First-principles data

amorphous phase of In-Ga-Zn-O with 1:4:1 cation stoichiometry, In atom (neighbours O at 2.09, 2.11, 2.15, 2.23 and 2.25 Å; nearest metal Zn at 3.19 Å; 4.91 Å from the defect) at an O vacancy holding one H (charge 0; as H on metal; the missing O was bonded to 1 In and 2 Ga; nearest metals Ga at 1.7 Å, Ga at 1.9 Å, In at 2.4 Å, Ga at 3.4 Å and Zn at 3.5 Å) / HSE06 on r²SCAN geometries (remark: a learned potential made the glass; it may ionize in a larger cell; this form is never the stable one in HSE06) / N$_{s}$↑ − N$_{s}$↓ in the atom's PAW sphere: 0.007 electrons / p-orbital spin population in the atom's PAW sphere: 0.002 electrons / l = 2 spin population in the atom's PAW augmentation sphere: 0.002 electrons
amorphous InGaZnO4 of low density (5.24 g/cm³), O atom (neighbours Ga at 1.82 Å (which has 4 O), In at 2.10 Å (4 O), In at 2.12 Å (5 O); 3.36 Å from the defect) at an O vacancy with one H 3.8 Å away (charge 0; as H on metal; the missing O was bonded to 1 In and 2 Zn; the metals nearest to the vacant site are Zn at 1.8 Å, In at 1.9 Å, Zn at 2.1 Å, Zn at 2.5 Å and Zn at 3.2 Å) / HSE06 on r²SCAN geometries (remark: a learned potential made the glass; this form is never the stable one in HSE06) / N$_{s}$↑ − N$_{s}$↓ in the atom's PAW sphere: 0.007 electrons / p-orbital spin population in the atom's PAW sphere: 0.056 electrons
non-crystalline Ga-Zn oxide of metal composition Ga:Zn = 2:1, Ga atom (neighbours O at 1.79, 1.83 and 1.89 Å; H at 1.66 Å; nearest metal Zn at 3.05 Å; 1.66 Å from the defect) at an O vacancy holding one H (charge 0; as H on metal; the missing O was bonded to 3 Ga; nearest metals Ga at 1.7 Å, Ga at 2.0 Å, Ga at 2.0 Å, Zn at 3.5 Å and Ga at 3.5 Å) / DFT (r2SCAN) (remark: a learned potential made the glass; this form is never the stable one in HSE06) / N$_{s}$↑ − N$_{s}$↓ in the atom's PAW sphere: 0.028 electrons / p-orbital spin population in the atom's PAW sphere: 0.049 electrons / l = 2 spin population in the atom's PAW augmentation sphere: 0.011 electrons